Calculated properties

| formula | symmetry | case | method | remark | ²⁷Al Fermi contact coupling A_iso [MHz] | ²⁷Al dipolar hyperfine coupling b (A∥ = a_iso + 2b) [MHz] |
|---|---|---|---|---|---|---|
| wurtzite AlN | - | W replacing Al, charge -1, spin 2, about Cs symmetry, nucleus: Al with 4 N at 1.85 to 1.90 Å, 3.17 Å from the atom with the most spin, mean of 2 alike | PBEsol on HSE06 geometries | sensitive to the k-mesh; the isotropic part lacks core polarization | 9.10 | 0.56 |
| alpha-Al₂O₃ | R3̄c | Ca replacing Al neighboring the Al vacancy, charge -3, spin 1/2, about C1 symmetry, nucleus: Al with 6 O at 1.83 to 1.97 Å, part of the defect, 3.7 Å from the atom with the most spin | HSE06 hybrid DFT | the isotropic part lacks core polarization | -0.06 | 0.33 |